Computed values

crystal  case  method  remark  result
aqueous cleavage of the Ge-O bond of Ge(GeH3)3-OGeH3 (a cluster model of germanium's native oxide) by water  neat H₂O, direct path not via an adduct, 3 added explicit H₂O  ωB97M-V/C-PCM//B3LYP-D4  this method missed its lab check; the change with temperature is unreliable  log10 of the Eyring rate per bond in s⁻¹ (80 °C, in pure water) -4.4; log10 of the Eyring rate per bond in s⁻¹ (160 °C, in pure water) -2.8
cleavage of the Ge–Ge bond in the Ge cluster model Ge(GeH$_3$)$_2$F-GeH$_3$ by aqueous HF$_2$⁻  3 additional explicit water molecules, 1 M etchant, associative mechanism  r²SCAN-D4/SMD//B3LYP-D4  this method missed its lab check; the change with temperature is unreliable; ωB97M-V's barriers for Ge and SiGe are far above those from measured etch rates  log10 of the Eyring rate per bond in s⁻¹ (80 °C, 1 mol/L of etchant) -6.4
rupture of the Si–O linkage of Si(OH)$_3$-OSi(OH)$_3$ (a molecular model of SiO$_2$) on attack by HF together with H$_3$PO$_4$ in water  3 more waters included explicitly, 1 mol dm⁻³ etchant with its components already associated, proceeds associatively  LC-ωPBE-D3(BJ)/SMD//B3LYP-D4  this method missed its lab check; the change with temperature is unreliable  log10 of the Eyring rate per bond in s⁻¹ (80 °C, 1 mol/L of preassociated etchant) 1.7; log10 of the Eyring rate per bond in s⁻¹ (160 °C, 1 mol/L of preassociated etchant) 1.4
aqueous cleavage of the Si-O bond of Si(CH3)3-OSi(OH)3 (a cluster model of a silylated oxide or low-k film) by water (helped by H2SO4)  direct mechanism with no adduct intermediate, 3 additional explicit waters, preformed etchant complex at 1 mol/L  PBE0-D3(BJ)/SMD//B3LYP-D4  this method missed its lab check; the change with temperature is unreliable  log10 of the Eyring rate per bond in s⁻¹ (80 °C, 1 mol/L of preassociated etchant) -2.1; log10 of the Eyring rate per bond in s⁻¹ (160 °C, 1 mol/L of preassociated etchant) -1.0
aqueous Sn-O scission with F⁻ as the etching species (Sn(OH)$_2$F-OSn(OH)$_3$ cluster for SnO$_2$)  3 extra explicit H2O, [etchant] = 1 M, incoming ligand coordinates to the metal first  r²SCAN-D4/SMD//B3LYP-D4  this method missed its lab check; the change with temperature is unreliable; the metal has fewer neighbors than in many solids, so may react far more easily than its film; the metal may hold too few waters; ωB97M-V's barriers on metals are below measured ones; forms with a further bridge, which can be much lower, were left out  log10 of the Eyring rate per bond in s⁻¹ (80 °C, 1 mol/L of etchant) 4.6
Ge-Ge cleavage by OH⁻(aq) in SiGe modeled as the Ge(GeH$_3$)(SiH$_3$)(OH)-GeH$_3$ cluster  3 additional explicit water molecules, 1 M etchant, associative mechanism  r²SCAN-D4/SMD//B3LYP-D4  this method missed its lab check; the change with temperature is unreliable; ωB97M-V's barriers for Ge and SiGe are far above those from measured etch rates  log10 of the Eyring rate per bond in s⁻¹ (80 °C, 1 mol/L of etchant) 1.4
reaction of the OH⁻ anion with WO$_2$(OH)–OWO$_2$OH (model compound for WO$_3$) that cleaves the W–O linkage in water  hydrolysis in 1 M etchant with 3 extra explicit solvent waters  r²SCAN-D4/SMD//B3LYP-D4  this method missed its lab check; the change with temperature is unreliable; the metal has fewer neighbors than in many solids, so may react far more easily than its film; the metal may hold too few waters; ωB97M-V's barriers on metals are below measured ones; forms with a further bridge, which can be much lower, were left out  log10 of the Eyring rate per bond in s⁻¹ (80 °C, 1 mol/L of etchant) 7.3
oxidation of the Si–H bond in Si(OH)F$_2$-H by HO$_2$⁻ in water  1 M etchant, +3 explicit H2O, multi-step oxidation  PBE0-D3(BJ)/SMD//B3LYP-D4  this method missed its lab check; the change with temperature is unreliable  log10 of the Eyring rate per bond in s⁻¹ (80 °C, 1 mol/L of etchant) 2.8
the aqueous cleavage of the Si-N bond of Si(NHSiH3)3-NH2 (a cluster model of silicon nitride) by HF2⁻ with NH4⁺  3 further explicit waters, etchant at 1 mol/L, its parts already together, associative path  LC-ωPBE-D3(BJ)/SMD//B3LYP-D4  this method missed its lab check; the change with temperature is unreliable; ωB97M-V's Si-N barriers are far below those from measured etch rates  log10 of the Eyring rate per bond in s⁻¹ (80 °C, 1 mol/L of preassociated etchant) 6.0
the aqueous cleavage of the Si-N bond of Si(NH2)2(OH)-NHSiH3 (a cluster model of silicon nitride) by NH2O⁻  3 further explicit waters, etchant at 1 mol/L, associative path  ωB97M-V/C-PCM//B3LYP-D4  this method missed its lab check; the change with temperature is unreliable; ωB97M-V's Si-N barriers are far below those from measured etch rates  log10 of the Eyring rate per bond in s⁻¹ (80 °C, 1 mol/L of etchant) 3.0
aqueous cleavage of the Si-O bond of Si(OH)-O at a corner of the cube Si8O12, whose other corners bear H (a cluster model of SiO2) by H3PO4  3 additional explicit water molecules, 1 M etchant, associative mechanism  ωB97M-V/C-PCM//B3LYP-D4  this method missed its lab check; the change with temperature is unreliable  log10 of the Eyring rate per bond in s⁻¹ (80 °C, 1 mol/L of etchant) -1.3; log10 of the Eyring rate per bond in s⁻¹ (160 °C, 1 mol/L of etchant) -0.8
reaction of Si(NHSiH$_3$)F$_2$-NHSiH$_3$ (SiN cluster model) with liquid water to break the Si-N bond  pure water, 3 explicit water molecules added, via the associative pathway  LC-ωPBE-D3(BJ)/SMD//B3LYP-D4  this method missed its lab check; the change with temperature is unreliable; ωB97M-V's Si-N barriers are far below those from measured etch rates  log10 of the Eyring rate per bond in s⁻¹ (80 °C, in pure water) 6.0; log10 of the Eyring rate per bond in s⁻¹ (160 °C, in pure water) 5.9
Si-H bond cleavage in Si(SiH$_3$)$_2$(OH)-H (Si cluster model) by aqueous HF  3 additional explicit water molecules, 1 M etchant, associative mechanism  r²SCAN-D4/SMD//B3LYP-D4  this method missed its lab check; the change with temperature is unreliable  log10 of the Eyring rate per bond in s⁻¹ (80 °C, 1 mol/L of etchant) 3.1
H$_3$O⁺-assisted Si–O bond cleavage by HF in the low-k organosilicate cluster model Si(CH$_3$)$_2$(OH)-OSi(OH)$_3$ in aqueous solution  direct mechanism with no adduct intermediate, 3 additional explicit waters, preformed etchant complex at 1 mol/L  LC-ωPBE-D3(BJ)/SMD//B3LYP-D4  this method missed its lab check; the change with temperature is unreliable; a lower path may exist  log10 of the Eyring rate per bond in s⁻¹ (80 °C, 1 mol/L of preassociated etchant) -0.8
OH⁻-induced Si–Si cleavage of SiH$_2$F-SiH$_3$ in water (cluster model for Si)  3 additional explicit water molecules, 1 M etchant, associative mechanism  r²SCAN-D4/SMD//B3LYP-D4  this method missed its lab check; the change with temperature is unreliable; rough, as its top isn't a saddle  log10 of the Eyring rate per bond in s⁻¹ (80 °C, 1 mol/L of etchant) 6.3
aqueous Ge-O scission with F⁻ as the etching species (GeCl$_3$-OGeH$_3$ cluster for GeO$_2$)  3 additional explicit water molecules, 1 M etchant, associative mechanism  r²SCAN-D4/SMD//B3LYP-D4  this method missed its lab check; the change with temperature is unreliable; rough, as its top isn't a saddle  log10 of the Eyring rate per bond in s⁻¹ (80 °C, 1 mol/L of etchant) 5.2
HF$_2$⁻-induced Si–C bond scission in SiF$_3$–CH$_3$ (low-k OSG cluster model) in aqueous solution  2 additional explicit water molecules, 1 M etchant, associative mechanism  PBE0-D3(BJ)/SMD//B3LYP-D4  this method missed its lab check; the change with temperature is unreliable  log10 of the Eyring rate per bond in s⁻¹ (80 °C, 1 mol/L of etchant) -7.0
reaction of aqueous HF with Si(GeH$_3$)$_2$F-H (a cluster model of SiGe) that breaks the Si-H bond  3 additional explicit water molecules, 1 M etchant, associative mechanism  ωB97M-V/C-PCM//B3LYP-D4  this method missed its lab check; the change with temperature is unreliable  log10 of the Eyring rate per bond in s⁻¹ (80 °C, 1 mol/L of etchant) 0.9
Si–C bond cleavage in the SiC or SiCO cluster model Si(CH$_2$SiH$_3$)(OH)$_2$-CH$_2$SiH$_3$ by F⁻ in aqueous solution  3 additional explicit water molecules, 1 M etchant, associative mechanism  ωB97M-V/C-PCM//B3LYP-D4  this method missed its lab check; the change with temperature is unreliable  log10 of the Eyring rate per bond in s⁻¹ (80 °C, 1 mol/L of etchant) -8.5
aqueous cleavage of the Si-H bond of Si-H at a corner of a ten-atom cage cut from silicon and capped with H, as on a (111) face (a cluster model of silicon) by HF2⁻  3 additional explicit water molecules, 1 M etchant, associative mechanism  PBE0-D3(BJ)/SMD//B3LYP-D4  this method missed its lab check; the change with temperature is unreliable  log10 of the Eyring rate per bond in s⁻¹ (80 °C, 1 mol/L of etchant) -6.4
aqueous cleavage of the Ge-Si bond of Ge(OSiH3)2(SiH3)-SiH3 (a cluster model of SiGe under its native oxide) by F⁻  3 additional explicit water molecules, 1 M etchant, associative mechanism  ωB97M-V/C-PCM//B3LYP-D4  this method missed its lab check; the change with temperature is unreliable; B3LYP-D4 and ωB97M-V disagree, so the saddle may be misplaced; ωB97M-V's barriers for Ge and SiGe are far above those from measured etch rates  log10 of the Eyring rate per bond in s⁻¹ (80 °C, 1 mol/L of etchant) -7.6
the aqueous cleavage of the Ge-H bond of Ge(SiH3)3-H (a cluster model of SiGe) by water  3 further explicit waters, in pure water, direct path with no adduct  r²SCAN-D4/SMD//B3LYP-D4  this method missed its lab check; the change with temperature is unreliable; ωB97M-V's barriers for Ge and SiGe are far above those from measured etch rates  log10 of the Eyring rate per bond in s⁻¹ (80 °C, in pure water) -15.2; log10 of the Eyring rate per bond in s⁻¹ (160 °C, in pure water) -11.3
the aqueous cleavage of the Ga-P bond of GaCl2(H2O)-PH2 (a cluster model of GaP) by HCl  3 further explicit waters, etchant at 1 mol/L, its parts already together, a path on which the metal first binds the new group  LC-ωPBE-D3(BJ)/SMD//B3LYP-D4  this method missed its lab check; the change with temperature is unreliable; the metal has fewer neighbors than in many solids, so may react far more easily than its film; the metal may hold too few waters; ωB97M-V's barriers on metals are below measured ones  log10 of the Eyring rate per bond in s⁻¹ (80 °C, 1 mol/L of preassociated etchant) 8.0
aqueous oxidation of the Ge-Ge bond of Ge(SiH3)2(OH)-GeH3 (a cluster model of SiGe) by peracetic acid  3 additional explicit water molecules, 1 M etchant, single-step oxidation  LC-ωPBE-D3(BJ)/SMD//B3LYP-D4  this method missed its lab check; the change with temperature is unreliable; B3LYP-D4 and ωB97M-V disagree, so the saddle may be misplaced; ωB97M-V's barriers for Ge and SiGe are far above those from measured etch rates  log10 of the Eyring rate per bond in s⁻¹ (80 °C, 1 mol/L of etchant) -12.1
the aqueous cleavage of the Si-Si bond of Si(SiH3)3-SiH3 (a cluster model of silicon) by OH⁻  3 further explicit waters, etchant at 1 mol/L, direct path with no adduct  PBE0-D3(BJ)/SMD//B3LYP-D4  this method missed its lab check; the change with temperature is unreliable  log10 of the Eyring rate per bond in s⁻¹ (80 °C, 1 mol/L of etchant) 0.4
Si-N cleavage reaction in the SiN_x wet etch by aqueous H$_3$PO$_4$ (model cluster Si(OH)$_3$-NHSiF$_3$)  3 additional explicit water molecules, 1 M etchant, associative mechanism  r²SCAN-D4/SMD//B3LYP-D4  this method missed its lab check; the change with temperature is unreliable; ωB97M-V's Si-N barriers are far below those from measured etch rates  log10 of the Eyring rate per bond in s⁻¹ (80 °C, 1 mol/L of etchant) 2.8; log10 of the Eyring rate per bond in s⁻¹ (160 °C, 1 mol/L of etchant) 2.6
Ga–P bond oxidation in Ga(OH)$_2$(H$_2$O)-PH$_2$ (GaP model cluster) by aqueous HO$_2$⁻  1 M etchant, +3 explicit H2O, multi-step oxidation  ωB97M-V/C-PCM//B3LYP-D4  this method missed its lab check; the change with temperature is unreliable; B3LYP-D4 and ωB97M-V disagree, so the saddle may be misplaced; probably too high, as this functional overestimates saddles with a long O-O bond; the metal has fewer neighbors than in many solids, so may react far more easily than its film; the metal may hold too few waters; ωB97M-V's barriers on metals are below measured ones  log10 of the Eyring rate per bond in s⁻¹ (80 °C, 1 mol/L of etchant) -3.6
splitting of the germanium–hydrogen bond of Ge(SiH$_3$)$_2$F–H (a cluster mimicking SiGe) by the OH⁻ anion in water  3 additional explicit water molecules, 1 M etchant, associative mechanism  PBE0-D3(BJ)/SMD//B3LYP-D4  this method missed its lab check; the change with temperature is unreliable; ωB97M-V's barriers for Ge and SiGe are far above those from measured etch rates  log10 of the Eyring rate per bond in s⁻¹ (80 °C, 1 mol/L of etchant) -1.5
neutral hydrolysis of the Si-O bond in the silicon oxynitride cluster model Si(NH$_2$)$_3$-OSiH$_3$ in water  pure water, 3 explicit water molecules added, via the associative pathway  ωB97M-V/C-PCM//B3LYP-D4  this method missed its lab check; the change with temperature is unreliable; probably overstates the barrier, as another protonated group would leave first  log10 of the Eyring rate per bond in s⁻¹ (80 °C, in pure water) -0.4; log10 of the Eyring rate per bond in s⁻¹ (160 °C, in pure water) 0.5
water-induced Si–O bond scission in aqueous Si(OSiH$_3$)(OH)F-OSiH$_3$ (a molecular model of SiO$_2$)  pure water, 3 explicit water molecules added, via the associative pathway  PBE0-D3(BJ)/SMD//B3LYP-D4  this method missed its lab check; the change with temperature is unreliable  log10 of the Eyring rate per bond in s⁻¹ (80 °C, in pure water) 3.1; log10 of the Eyring rate per bond in s⁻¹ (160 °C, in pure water) 3.3
cleavage of the In–N bond by HCl in water for the In(OH)F(H$_2$O)-NHIn(OH)$_2$(H$_2$O) cluster model of InN  3 additional explicit water molecules, 1 M preassociated etchant, incoming ligand binds to the metal first  LC-ωPBE-D3(BJ)/SMD//B3LYP-D4  this method missed its lab check; the change with temperature is unreliable; the metal has fewer neighbors than in many solids, so may react far more easily than its film; the metal may hold too few waters; ωB97M-V's barriers on metals are below measured ones; forms with a further bridge, which can be much lower, were left out  log10 of the Eyring rate per bond in s⁻¹ (80 °C, 1 mol/L of preassociated etchant) 2.1
aqueous cleavage of the Si-O bond of Si(CH=CH2)(OH)2-OSiH3 (a cluster model of a low-k film or a silane's monolayer) by water (helped by H3PO4)  3 additional explicit water molecules, 1 M etchant, associative mechanism  PBE0-D3(BJ)/SMD//B3LYP-D4  this method missed its lab check; the change with temperature is unreliable  log10 of the Eyring rate per bond in s⁻¹ (80 °C, 1 mol/L of etchant) -1.1; log10 of the Eyring rate per bond in s⁻¹ (160 °C, 1 mol/L of etchant) -0.8